Crystal	System	Method	Remark	Al 2p3/2 binding energy (referenced to the vacuum level of the adsorbate-free surface, calibrated to one measured line) [eV]
Al₂O₃ (amorphous, 7.2 surface OH per nm²)	surface Al atom (bonded to 4 O, and to C of the adsorbate; 1.5 Å below the adsorbate-free surface's top heavy atom) beside reacted InMe3 (split into C2H6In (on O) and CH3 (on Al)), 0.90 nm⁻² coverage	HSE06 ΔSCF on r2SCAN+rVV10 geometries	its lab check passed, but had no case like this; one small patch, and a learned potential made the glass; the surface is metastable, as it has a lower form; its calibration, in a metal, may not carry over; other products may be lower	79.02